HSE06 predicts that YLuV2Se8 (space group I-4) (+1.5% biaxial strain in the (001) plane, other dimensions held) has a calculated smallest valence-to-conduction band gap at the same k-point of 0.910 eV.